Calculated properties

- hexagonal Ti2CSb (space group P63/mmc): TM (remark: doubtful: it includes the strain energy of another functional's geometry) formation enthalpy -0.82 eV atom⁻¹
- tetragonal hafnium niobium oxide HfNbO4 (space group P-421m), neutral Hf vacancy, supercell of 24 atoms: DFT (r2SCAN) mean outward displacement of first-shell atoms from the defect site 0.174 Å, maximum host-atom displacement Δr_max 0.260 Å
- Si2C (space group I-4m2): AM05 density of states within about 0.4 eV of the Fermi energy 0.156 states/eV per atom
- monoclinic ZrTeSe4 (space group C2/m): HSE12 computed largest spacing between adjacent energy levels near the Fermi level 1.105 eV, computed HOMO-LUMO energy gap ΔEHL 1.105 eV